Calculated properties

| Formula | Symmetry | Case | Theory | EA [eV] |
|---|---|---|---|---|
| MoSSe | - | 2D sheet | hybrid DFT (HSE06) | 3.9 |
| InAl3As3Sb | Cm | (010) surface, 10.4 Å film | r²SCAN+D3(BJ) | 4.3 |
| Cd2MgSe3 (10-10) surface | No. 164 | 10.3 Å thick layer | N12-SX | 4.1 |
| In2Al3P2As3 | Imm2 | (100) surface, 8.1 Å film | DFT (PBEsol) | 4.2 |
| ZnYAsO (11-20) surface | No. 166 | 5.9 Å thick layer | DFT (LDA) | 3.3 |
| Ag2SiS3 (100) surface | No. 36 | 5.7 Å thick layer | HSE12s | 3.2 |
| Cd2OSe (100) surface | No. 62 | 9.0 Å thick layer | HSE03 | 4.5 |
| Cu2SiO3 (110) surface | No. 36 | 4.7 Å thick layer | DFT (r2SCAN) | 4.7 |
| ordered Si0.5Ge0.5 (100) surface | No. 5 | H-terminated 7.9 Å slab | TPSS | 3.3 |
| MoFr2OCl5 (100) surface | No. 107 | 10.9 Å thick layer | hybrid DFT (HSE06) | 4.1 |
| ordered In0.5Al0.125Ga0.375S0.75Se0.25 | - | 2D sheet | TPSS | 4.1 |
| AuRb2Cl (10-10) surface | No. 166 | 5.4 Å thick layer | optB88-vdW | 2.1 |